Simulation summary

vacancy on the P site near the interface of Al2O3 and In-terminated InP (001), 7.9 Å into the InP from interface 2, the lower cation-terminated (001) face of InP against Al2O3, at a site bonded to 4 In by TASK (remark: one site in one model; the same calculation in HSE06 missed its lab check) => defect transition level (+1/-1) above EV of InP 0.77 eV